Computed values

In2Zn2O5 (P-3m1), on the lattice of Sc2Zn2O5 by GW (G₀W₀@PBE) => calculated minimum vertical band gap 2.246 eV